Computed values

Within HISS+SOC, the Al₂ZnAu₂ (0 1 0) surface [No. 59] (t_film = 4.3 Å) is found to have a D(E) averaged from about 0.2 eV below to about 0.2 eV above EF of 0.300 states/eV per atom. CoPdO₂ delafossite was studied in PBEsol, where its D(E) averaged from about 0.2 eV below to about 0.2 eV above EF equals 0.169 states/eV per atom.